{"formula": "H-capped Si(110) with H bonded 1:1 to the top-layer Si atoms", "case": "C atom (in C5H3F6O2; bonded to H and 2 C) of reacted hexafluoroacetylacetone (enol) (turned into C5H3F6O2 (with H from the slab, on Si)), coverage 0.80 per nm²", "xc": "PBEsol ΔSCF on r²SCAN+rVV10 geometries", "remark": "its lab check passed, but had no case like this; other products may be lower", "core-level C 1s binding energy (from the vacuum level of the adsorbate-free surface, calibrated to one measured line) [eV]": 289.62}
{"formula": "clean Pt(111)", "case": "C atom (in C5MoO5; bonded to O and Mo, and to Pt of the surface; one of 3 alike) of reacted Mo(CO)6 (split into C5MoO5 (on Pt) and CO (on Pt)), coverage 0.94 per nm²", "xc": "RPBE ΔSCF on r²SCAN+rVV10 geometries", "remark": "its lab check passed, but had no case like this; other products may be lower", "core-level C 1s binding energy (from the Fermi level, calibrated to one measured line) [eV]": 285.20}
{"formula": "Ru(0001)-(2×2) with 0.25 ML of O in hcp sites", "case": "C atom (bonded to H and C, and to 2 Ru of the surface; one of 2 alike) of intact adsorbed C2H2, coverage 0.99 per nm²", "xc": "PBEsol ΔSCF on r²SCAN+rVV10 geometries", "core-level C 1s binding energy (from the Fermi level, calibrated to one measured line) [eV]": 283.60}
{"formula": "clean Cu(111)", "case": "C atom (bonded to 3 H and N; one of 8 alike) of intact adsorbed Zr(NMe2)4, coverage 0.67 per nm²", "xc": "PBEsol ΔSCF on r²SCAN+rVV10 geometries", "remark": "its lab check passed, but had no case like this", "core-level C 1s binding energy (from the Fermi level, calibrated to one measured line) [eV]": 285.46}
{"formula": "bare RuAl(110) surface", "case": "C atom (bonded to H, C and 2 Co, and to Al of the surface) of intact adsorbed dicobalt hexacarbonyl tert-butylacetylene, coverage 1.00 per nm²", "xc": "PBEsol ΔSCF on r²SCAN+rVV10 geometries", "remark": "its lab check passed, but had no case like this; partly dissociated, with a bond stretched by over 18%; at best metastable, as a reacted form is lower", "core-level C 1s binding energy (from the Fermi level, calibrated to one measured line) [eV]": 284.16}
{"formula": "hydroxylated rutile SnO2(110), with 4.7 terminal OH and 4.7 bridging OH per nm²", "case": "C atom (in C2F3O2; bonded to 2 O and C) of the adsorbed product of the step OH* + CF3COOH → O2CCF3* + H2O, coverage 0.78 per nm²", "xc": "HSE06 ΔSCF on r²SCAN+rVV10 geometries", "remark": "its lab check passed, but had no case like this; the product may have lower forms; less sure, as electrons probably drifted into a level that the hole pulls down", "core-level C 1s binding energy (from the vacuum level of the adsorbate-free surface, calibrated to one measured line) [eV]": 294.62}
{"formula": "GaN(0001), with OH on three in four of the top Ga atoms and H2O on the rest", "case": "C atom (in C3H9Si; bonded to 3 H and Si; one of 3 alike) of reacted SiMe3Cl (split into C3H10OSi (with OH from the slab, with no bond to the surface) and Cl (on Ga)), coverage 0.95 per nm²", "xc": "HSE06 ΔSCF on r²SCAN+rVV10 geometries", "remark": "its lab check passed, but had no case like this; the slab has an unscreened polarization field; the surface is metastable, as it has a lower form; the slab's own field lowers the top's lines by roughly 0.2 eV against the substrate's; other products may be lower", "core-level C 1s binding energy (from the vacuum level of the adsorbate-free surface, calibrated to one measured line) [eV]": 289.23}
{"formula": "clean Ti(0001)", "case": "C atom (in C2H5O; bonded to 3 H and C) of reacted EtOH (split into C2H5O (on Ti) and H (on Ti)), coverage 0.84 per nm²", "xc": "r²SCAN ΔSCF on r²SCAN+rVV10 geometries", "remark": "its lab check passed, but had no case like this; other products may be lower", "core-level C 1s binding energy (from the Fermi level, calibrated to one measured line) [eV]": 285.20}
{"formula": "fluorinated wurtzite ZnO(10-10), with 11.9 F per nm²", "case": "C atom (in C2H6In; bonded to 3 H and In; C-In 2.15 Å) of reacted InMe3 (split into C2H6In (on F and O) and CH3 (on Zn)), coverage 0.75 per nm²", "xc": "PBEsol ΔSCF on r²SCAN+rVV10 geometries", "remark": "its lab check passed, but had no case like this; the surface is metastable, as it has a lower form; other products may be lower", "core-level C 1s binding energy (from the vacuum level of the adsorbate-free surface, calibrated to one measured line) [eV]": 290.05}
{"formula": "clean Al(111)", "case": "C atom (bonded to H and 2 C; one of 2 alike) of intact adsorbed CoCp(CO)2, coverage 0.91 per nm²", "xc": "RPBE ΔSCF on r²SCAN+rVV10 geometries", "remark": "its lab check passed, but had no case like this; partly dissociated, with a bond stretched by over 18%", "core-level C 1s binding energy (from the Fermi level, calibrated to one measured line) [eV]": 283.80}
{"formula": "hydroxylated α-Al2O3(0001) (15.3 bridging OH/nm²)", "case": "C atom (in a molecule with no bond to the surface; bonded to 2 H, O and C) of intact adsorbed SiMe3(OEt), coverage 0.73 per nm²", "xc": "PBEsol ΔSCF on r²SCAN+rVV10 geometries", "remark": "its lab check passed, but had no case like this", "core-level C 1s binding energy (from the vacuum level of the adsorbate-free surface, calibrated to one measured line) [eV]": 291.20}
{"formula": "bare W(110)", "case": "C atom (bonded to 3 H and Al, and to W of the surface) of intact adsorbed AlMe2Cl, coverage 0.88 per nm²", "xc": "r²SCAN ΔSCF on r²SCAN+rVV10 geometries", "remark": "its lab check passed, but had no case like this; at best metastable, as a reacted form is lower", "core-level C 1s binding energy (from the Fermi level, calibrated to one measured line) [eV]": 283.32}
{"formula": "fluorinated monoclinic HfO2(001), with 7.6 bridging F per nm²", "case": "C atom (bonded to 3 C and Ru; one of 2 alike) of intact adsorbed Ru(EtCp)2, coverage 0.95 per nm²", "xc": "HSE06 ΔSCF on r²SCAN+rVV10 geometries", "remark": "its lab check passed, but had no case like this; one of several forms of this termination; the surface is metastable, as it has a lower form", "core-level C 1s binding energy (from the vacuum level of the adsorbate-free surface, calibrated to one measured line) [eV]": 290.12}
{"formula": "clean Mo(110)", "case": "C atom (bonded to 3 H and N; one of 6 alike) of intact adsorbed Al(NMe2)3, coverage 0.89 per nm²", "xc": "r²SCAN ΔSCF on r²SCAN+rVV10 geometries", "remark": "its lab check passed, but had no case like this", "core-level C 1s binding energy (from the Fermi level, calibrated to one measured line) [eV]": 285.69}
{"formula": "hydroxylated bixbyite Y2O3(111), with 3.1 bridging OH per nm²", "case": "C atom (in C2H5Zn; bonded to 2 H, C and Zn) of the adsorbed product of the step O-H* + ZnEt2 → O-ZnEt* + C2H6, coverage 0.52 per nm²", "xc": "PBEsol ΔSCF on r²SCAN+rVV10 geometries", "remark": "its lab check passed, but had no case like this; the product may have lower forms", "core-level C 1s binding energy (from the vacuum level of the adsorbate-free surface, calibrated to one measured line) [eV]": 288.20}
{"formula": "α-cristobalite SiO2(101) with 4.9 single silanols per nm²", "case": "C atom (in C12H29O4Zr; bonded to H, O and 2 C; C-O 1.40 Å, C-C 1.52 Å; one of 3 alike) of reacted Zr(OiPr)4 (turned into C12H29O4Zr (with H from the slab, on O)), coverage 0.61 per nm²", "xc": "PBEsol ΔSCF on r²SCAN+rVV10 geometries", "remark": "its lab check passed, but had no case like this; other products may be lower", "core-level C 1s binding energy (from the vacuum level of the adsorbate-free surface, calibrated to one measured line) [eV]": 291.40}
{"formula": "bare monoclinic ZrO2(-111)", "case": "C atom (bonded to O and 2 C, and to O of the surface) of intact adsorbed acetone, coverage 0.75 per nm²", "xc": "HSE06 ΔSCF on r²SCAN+rVV10 geometries", "remark": "its lab check passed, but had no case like this; a bond of the surface opens", "core-level C 1s binding energy (from the vacuum level of the adsorbate-free surface, calibrated to one measured line) [eV]": 292.67}
{"formula": "bare Pnma-NiSi(010) (shortest cell edge along b)", "case": "C atom (bonded to O and Co, and to Si of the surface) of intact adsorbed dicobalt hexacarbonyl tert-butylacetylene, coverage 0.44 per nm²", "xc": "PBEsol ΔSCF on r²SCAN+rVV10 geometries", "remark": "its lab check passed, but had no case like this; the thin slab distorts; the surface is metastable, as it has a lower form; partly dissociated, with a bond stretched by over 18%; a bond of the surface opens", "core-level C 1s binding energy (from the Fermi level, calibrated to one measured line) [eV]": 285.39}
{"formula": "bare AlN(10-10)", "case": "C atom (bonded to 3 F and C; one of 2 alike) of intact adsorbed hexafluoroacetylacetone (enol), coverage 1.08 per nm²", "xc": "PBEsol ΔSCF on r²SCAN+rVV10 geometries", "remark": "its lab check passed, but had no case like this; at best metastable, as a reacted form is lower; less sure, as electrons probably drifted into a level that the hole pulls down", "core-level C 1s binding energy (from the vacuum level of the adsorbate-free surface, calibrated to one measured line) [eV]": 297.11}
{"formula": "bare TiN(100) surface", "case": "C atom (in C10H24N3W; bonded to N and 3 C; one of 2 alike) of the adsorbed product of the step W(NtBu)2(NMe2)2 → W(NtBu)2(NMe2)* + NMe2*, coverage 0.86 per nm²", "xc": "RPBE ΔSCF on r²SCAN+rVV10 geometries", "remark": "its lab check passed, but had no case like this; the product may have lower forms; the hole is probably overscreened in this small cell; a charge-transfer final state, so the main line may lie higher", "core-level C 1s binding energy (from the Fermi level, calibrated to one measured line) [eV]": 286.77}
{"formula": "Cl/Si0.5Ge0.5(100)-(2×1) with two Cl per dimer, one on each atom", "case": "C atom (in CH3; bonded to 3 H, and to Ge of the surface) of reacted AlMe2(OiPr) (split into C4H10AlClO (with Cl from the slab, with no bond to the surface) and CH3 (on Ge)), coverage 0.82 per nm²", "xc": "r²SCAN ΔSCF on r²SCAN+rVV10 geometries", "remark": "its lab check passed, but had no case like this; one random arrangement of the alloy; other products may be lower", "core-level C 1s binding energy (from the vacuum level of the adsorbate-free surface, calibrated to one measured line) [eV]": 289.51}
{"formula": "amorphous InGaZnO4 surface with OH at an areal density of 6.9 nm⁻²", "case": "C atom (in C6H15O3Ti; bonded to H, O and 2 C; one of 2 alike) of the adsorbed product of the step O-Ti(OiPr)3* + H2O → O-Ti(OH)(OiPr)2* + iPrOH (earlier: Ti(OiPr)4 binds at O-H and loses OiPr as iPrOH), coverage 0.86 per nm²", "xc": "HSE06 ΔSCF on r²SCAN+rVV10 geometries", "remark": "its lab check passed, but had no case like this; one small patch, and a learned potential made the glass; the surface is metastable, as it has a lower form; the product may have lower forms", "core-level C 1s binding energy (from the vacuum level of the adsorbate-free surface, calibrated to one measured line) [eV]": 291.48}
{"formula": "clean Ir(111)", "case": "C atom (in C8H20N2Si; bonded to 3 H and C; one of 6 alike) of reacted SiH2(NHtBu)2 (split into C8H20N2Si (on Ir) and 2 × H (on Ir)), coverage 0.63 per nm²", "xc": "RPBE ΔSCF on r²SCAN+rVV10 geometries", "remark": "its lab check passed, but had no case like this; other products may be lower; the hole is probably overscreened in this small cell; a charge-transfer final state, so the main line may lie higher", "core-level C 1s binding energy (from the Fermi level, calibrated to one measured line) [eV]": 284.83}
{"formula": "hydroxylated anatase TiO2(001) surface (4.7 terminal OH/nm²)", "case": "C atom (bonded to N and 2 C; C-N 1.35 Å, C-C 1.40 to 1.41 Å) of intact adsorbed benzotriazole, coverage 0.78 per nm²", "xc": "HSE06 ΔSCF on r²SCAN+rVV10 geometries", "remark": "its lab check passed, but had no case like this; the real surface's full reconstruction is left out", "core-level C 1s binding energy (from the vacuum level of the adsorbate-free surface, calibrated to one measured line) [eV]": 291.85}